Crystal, Case, Method, Remark, Result
bare (100)-oriented TiN surface, "ordered monolayer of the carboxylic acid C8H8O2 (R-COOH → RCOO* + ½ H2, R = benzyl), 4.48 molecules per nm², 2 per cell", optB88-vdW on rev-vdW-DF2 geometries, this kind of calculation missed its lab check; such changes were mostly too negative; noisy by about 0.05 eV, ΔWF upon coating 0.32 eV
the gas-phase reaction Sc(OMe)3 + NH3 → Sc(NH2)(OMe)2 + MeOH, -, transition-state theory on PBE0-D3(BJ), not checked against measurements; the saddle lies below the separated products; the reactants first form a complex; the barrier from the reactants' complex may be much higher, log10 of the pseudo-first-order rate constant in s⁻¹ at 100 Pa of co-reactant and 200 °C -0.1; log10 of the pseudo-first-order rate constant in s⁻¹ at 100 Pa of co-reactant and 300 °C 1.4